Computed values

Task: estimate the DFT (r2SCAN) result for a sheet of SnGeSe2 (P21/m) (1 layer).
Answer: calculated Eg 1.42 eV

Task: estimate the DFT (r2SCAN) result for MgInSiN3 (Cc).
Answer: calculated Eg 2.52 eV

Q: What does M06-HF give for BiSe2Cl4 (P-1)?
A: The calculated Eg is 5.79 eV.

Q: What does hybrid DFT (HSE06) give for a (110) film of CoPtCuAl5 (about 8 Å thick, with Ni for the outermost Al)?
A: The calculated Eg is 0.00 eV.